Computed values

TaVMo, slab cut parallel to the (100) plane, about 8 Å thick (on the ordered crystal's own axes), with Ti for the outermost V
functional: DFT (r2SCAN)
calculated E_g: 0.00 eV

Sb6STe8 [Cm, monoclinic], V_Te^× defect (site 1 of 5), 30-atom cell, from the pure elements
functional: DFT (LDA)
formation enthalpy: 1.50 eV

TiNbO4 [Cm], N substituting for O (site 7 of 9), 4.17% N
functional: DFT (PBEsol)
remark: doubtful: the result may have an error that comes from the set-up or the analysis
electronic density of states near the Fermi level (within about 0.4 eV): 0.351 states/eV per atom

BeTe [F-43m, cubic], P_Te defect, 1 in 27
functional: DFT (PBEsol)
ΔE_sub: 0.93 eV